Calculated properties

We ran r²SCAN+D3(BJ)-ATM on IrO3 (iridium trioxide) (space group R-3c, rhombohedral) and found that its D(E) averaged from about 0.2 eV below to about 0.2 eV above EF is 0.451 states/eV per atom. When the (11-20) surface plane of Co3PtPd intermetallic (space group R3m, rhombohedral) (6.6 Å slab) is calculated with DFT (LDA), the D(E) averaged from about 0.2 eV below to about 0.2 eV above EF is 1.220 states/eV per atom, the spin polarisation in the vicinity of the Fermi level is -64.47 % and the largest on-site spin moment is 2.000 μ_B. We ran PBEsol+D3(BJ) on the (100) surface plane of NpAl4 intermetallic (space group Imma, orthorhombic) (8.8 Å slab) (remark: not the ground state; doubtful) and found that its D(E) averaged from about 0.2 eV below to about 0.2 eV above EF is 1.875 states/eV per atom and its spin polarisation in the vicinity of the Fermi level is 67.79 %. When the (11-20) surface of Sc4Cu2ZnAl (space group R-3m) (9.3 Å film) is calculated with hybrid DFT (HSE06), the D(E) averaged from about 0.2 eV below to about 0.2 eV above EF is 0.652 states/eV per atom. We ran hybrid DFT (HSE06) on the (10-10) surface plane of Sc3Ga intermetallic (space group P6_3/mmc, hexagonal) (10.7 Å slab) and found that its D(E) averaged from about 0.2 eV below to about 0.2 eV above EF is 0.952 states/eV per atom. When the (010) surface of Ta5Pt (space group Cmmm) (20.2 Å film) is calculated with hybrid DFT (HSE06), the D(E) averaged from about 0.2 eV below to about 0.2 eV above EF is 0.726 states/eV per atom. We ran DFT-PBEsol on the (10-10) surface of Mg6RhBi2 (space group P-62m) (14.0 Å film) and found that its D(E) averaged from about 0.2 eV below to about 0.2 eV above EF is 0.249 states/eV per atom. When the (110) surface plane of MgTaRu2 intermetallic (space group Fm-3m, cubic) (6.6 Å slab) is calculated with DFT (LDA), the D(E) averaged from about 0.2 eV below to about 0.2 eV above EF is 0.789 states/eV per atom.